Simulation summary

the aqueous oxidation of the Si-Sn bond of SiF3-SnH3 (a cluster model of SiGeSn) by HO2⁻, 3 further explicit waters, etchant at 1 mol/L, multistep oxidation / LC-ωPBE-D3(BJ)/SMD//B3LYP-D4 (remark: this method missed its lab check; the change with temperature is unreliable) / log10 of the Eyring rate per bond in s⁻¹ (80 °C, 1 mol/L of etchant) 4.0